Calculated properties

BeZn3S3Se [R3m]
functional: r2SCAN+D3(BJ)-ATM
mean clamped-ion dielectric constant: 5.525
polarization-averaged long-wavelength refractive index: 2.350
extraordinary minus ordinary refractive index: 0.021

AuF6La [No. 225]
functional: hybrid DFT (HSE06)
remark: without LO-TO splitting
highest-frequency Γ mode without LO–TO splitting: 558 1/cm

ScTiP2 [R-3m], at 15 GPa
functional: MACE-MPA-0 (machine-learned potential)
cell volume per atom: 15.1 A^3/atom

Ca2InNi2 [No. 71]
functional: hybrid DFT (HSE06)
electronic DOS in a window of about ±0.2 eV centered on the Fermi energy: 0.466 states/eV per atom